Simulation summary

Compound & Space group & Theory & Result \\
\hline
SnZr6O2F22 & P63mc & r2SCAN meta-GGA & field gradient Vzz (Sn) -1.61 ×10²¹ V/m²; field gradient's asymmetry (Sn) 0.00 \\
Zn9Cu2Sr3 & Immm & r2SCAN meta-GGA & interband ε2 (3 eV) 7.8; interband ε2 (5 eV) 4.2 \\